Computed values

PBEsol gives Cs$_2$NaCoC$_6$N$_6$ (space group Fm$\bar{3}$m, No. 225) (remark: without LO-TO splitting) a maximum zone-center phonon frequency (no LO-TO splitting) of 2207 cm-1.

PBEsol gives Ag12CuAu (space group Cmmm) (-1% uniaxial strain along [100]) a volume of 16.3 Å³ per atom.

OFR2 predicts that Cu3Au-type PdCu$_3$ (remark: doubtful: the k-mesh, or the interpolation on it, may be too coarse) has a density of states N(E) averaged over approximately E$_F$ ± 0.2 eV of 0.384 states/eV per atom and an average Fermi velocity of 6.922 10⁵ m/s.

PBEsol gives LaCuGe (space group P6$_3$/mmc, No. 194) (in the unit cell of YbCuGe) a mean nearest-neighbour (NN) spacing of 2.634 Å and an average of the 14 shortest interatomic distances from the La site of 3.031 Å.

RPA@r2SCAN predicts that NbCr$_3$Al$_2$C$_2$ (space group P3m1, No. 156) has a heat of formation of -0.26 eV atom⁻¹.

PET-OMat-S (machine-learned potential) gives W2C (space group P-31m) (+1.6% uniaxial strain along [0001]) a strain energy E$_s$ of 2.741 meV/atom and a stress along the uniaxial loading direction (positive for tension) of 4.233 GPa.

HSE06 predicts that Hf$_3$Ga$_2$ (space group P4/mbm, No. 127) has a heat of formation of -0.49 eV atom⁻¹.

SCAN predicts that Ti2Zr2O (space group P4/mmm) (remark: doubtful: it includes the strain energy of another functional's geometry) has a heat of formation of -1.21 eV atom⁻¹.